DFT results

formula  case  functional  remark  ΔG$_{RC}$ relative to isolated reactants (T = 25 °C) [kJ mol⁻¹]  ΔG(separated reactants → TS1) for Si-F formation with 2 H transfers at 25 °C [kJ mol⁻¹]  Gibbs free energy change for forming the intermediate adduct from the separated reactants at 25 °C [kJ mol⁻¹]  Gibbs energy change from the separated reactants to transition state 2 (Si–H bond scission accompanied by hydrogen transfer) at 25 °C [kJ mol⁻¹]  relative Gibbs energy of the post-reaction complex (25 °C, separated reactants as zero) [kJ mol⁻¹]
reaction of the HF$_{2}$⁻ ion with Si(GeH$_{3}$)$_{2}$(SiH$_{3}$)-H (a cluster model of SiGe) in water that breaks the Si-H bond  associative pathway, 3 additional explicit waters, etchant concentration 1 mol/L  r2SCAN-D4/SMD//B3LYP-D4  this method missed its lab check  31.1  61.5  57.3  77.7  -29.2